| Compound | Symmetry | System | Functional | Remark | Computed Eg [eV] | experimental value |
|---|---|---|---|---|---|---|
| InSbS4 | P2/m, no. 10 | - | r²SCAN+rVV10 | - | 0.5 | - |
| RhWO5 | Pmma | - | PBEsol+DMFT | - | 0.0 | - |
| BaCu2Ga5 | Immm, no. 71 | - | HSE06 | - | 0.0 | - |
| CsTl2NbSe4 | I-42m | - | SOGGA11-X | - | 4.6 | - |
| Cu3SbSe4 | I-42m | - | HSE06 | doubtful: the result may owe much to the strain of another method's geometry | 0.0 | band gap = 0.3 eV (stannite type, 298 K) |
| PbSnS2 | P21/c | sheet, 1 layer | rVV10 | - | 1.5 | bulk PbSnS2 (Pnma): optical gap = 1.05 eV |
| Ba2Au2Sn | Immm | (010) surface, 12.8 Å film | r2SCAN | - | 0.0 | - |
| BaSnO2 | Pmmn, no. 59 | - | LDA | - | 1.3 | - |
| Y6RhZn5 | Cmmm, no. 65 | - | HSE06 | - | 0.0 | - |
| (001) CaSn2Te3 surface | Immm, no. 71 | film 13.4 angstroms in thickness | HSE03 | - | 0.4 | - |
| ordered Mg0.75Zn0.25HfN2 | C2, no. 5 | - | PBEsol | doubtful: it relaxed to a cell whose proportions differ from the given one's by over 8% | 2.3 | - |
| ordered YAl0.75Ga0.25O3 | P-1, no. 2 | - | SCAN | - | 6.3 | - |